Calculations on a (11-20)-oriented surface of Al3BN2P2 [P3m1] (8.2 Å film) with HSE12s (remark: doubtful: this k-mesh is coarse for a metal) yield an ionization potential of 5.34 eV.

Calculations on a (111)-oriented surface of Cs2PoI6 [Fm-3m] (20.3 Å film) with HSE06 yield an ionization potential of 6.46 eV.

With HSE06, we obtain for a (010)-oriented surface of IrP2 (iridium diphosphide) [P2_1/c] (5.8 Å film) an ionization potential of 5.63 eV.

Calculations on a 2D slab of CaMgP2Se6 [R3] (1 layer) with MGGAC yield an ionization potential of 6.93 eV.

With LDA, we obtain for a (010)-oriented surface of NaHgSe (sodium mercury selenide) [C2/m] (8.0 Å film) an ionization potential of 5.25 eV.

With HSE06, we obtain for the (110) surface of CsIF [I4/mmm] (9.3 Å film) an ionization potential of 5.94 eV.

With LDA, we obtain for a (010)-oriented surface of NaSO2Br [P2_1/m] (8.2 Å film) an ionization potential of 6.67 eV.

Calculations on a (100)-oriented surface of Be2Y2SiO7 [P-42_1m] (7.3 Å film) with r2SCAN yield an ionization potential of 5.93 eV.

With PBEsol, we obtain for a (11-20)-oriented surface of LuSF [R-3m] (7.8 Å film) an ionization potential of 5.51 eV.

With HISS, we obtain for a (110)-oriented surface of NiTeO4 [Imma] (8.5 Å film) (remark: not the ground state) an ionization potential of 7.40 eV.

With HSE06, we obtain for the (100) surface of Mg2MnSe3 [Imm2] (6.3 Å film) (remark: not the ground state) an ionization potential of 6.11 eV.

Calculations on a sheet of MgTe [R-3m] (1 layer) with HSE12 yield an ionization potential of 6.69 eV.

Calculations on a (001)-oriented surface of Cd3O2Cl2 [P2_1/c] (6.0 Å film) with r2SCAN yield an ionization potential of 6.77 eV.

Calculations on a (100)-oriented surface of ordered Mg0.5Hg0.5Te [Pmn2_1] (9.2 Å film) with HISS+SOC yield an ionization potential of 5.90 eV.

Calculations on a (11-20)-oriented surface of Cs4BeP2 (cesium beryllium phosphide) [R-3m] (9.0 Å film) with r²SCAN+SOC yield an ionization potential of 2.27 eV.

With LDA, we obtain for a 2D slab of Ge2PtS2Te2 [C2/m] (1 layer) an ionization potential of 5.88 eV.

With HSE06, we obtain for the (001) surface of Na2HgF4 [C2/m] (10.2 Å film) an ionization potential of 7.83 eV.

With PBEsol, we obtain for a 2D slab of Sn3Ge3S4Se8 an ionization potential of 5.83 eV.

With HSE06, we obtain for a (001)-oriented surface of HfTi2VO8 (hafnium titanium vanadium oxide) [Immm] (9.9 Å film) an ionization potential of 7.39 eV.

Calculations on the (11-20) surface of CaMg2AsSb [P3m1] (11.2 Å film) with LDA yield an ionization potential of 4.64 eV.

Calculations on a (001)-oriented surface of Rb2SrSnTe4 (rubidium strontium tin telluride) [I-42m] (19.9 Å film) with PBEsol yield an ionization potential of 5.24 eV.

With HSE06, we obtain for a (110)-oriented surface of Ag2Cr2SnS6 (silver chromium tin sulfide) [C2/m] (10.3 Å film) an ionization potential of 6.30 eV.

With HSE12, we obtain for a 2D slab of SiP (silicon phosphide) [R3m] (4 layers) (remark: doubtful) an ionization potential of 5.79 eV.

With rev-vdW-DF2, we obtain for a 2D slab of Bi2Sb4SeTe8 [Cm] (2 layers) (remark: doubtful) an ionization potential of 4.99 eV.

Calculations on a (010)-oriented surface of ordered Cd0.5Zn0.5S0.5Se0.5 [Pm] (6.0 Å film) with HSE06 yield an ionization potential of 6.56 eV.

Calculations on the (010) surface of La2YIn3Te6 [C2/m] (13.3 Å film) with r2SCAN yield an ionization potential of 3.77 eV.

Calculations on a (100)-oriented surface of Cs2MoOBr5 [I4mm] (15.0 Å film) with PBEsol yield an ionization potential of 5.33 eV.

Calculations on the (11-20) surface of LiBaP [P63/mmc] (4.5 Å film) with HSEsol yield an ionization potential of 2.20 eV.

Calculations on the (100) surface of In4AlSb5 [I-4m2] (4.6 Å film) with HISS yield an ionization potential of 5.40 eV.

With r²SCAN+rVV10, we obtain for a (100)-oriented surface of Ba4SbI5 [C2/m] (10.1 Å film) an ionization potential of 4.25 eV.

Calculations on the (010) surface of Ba5SnS6 [C2/m] (13.3 Å film) with PBEsol yield an ionization potential of 3.09 eV.

With r2SCAN, we obtain for a (010)-oriented surface of Ta2Se3 (tantalum selenide) [P2_1/m] (5.0 Å film) an ionization potential of 4.75 eV.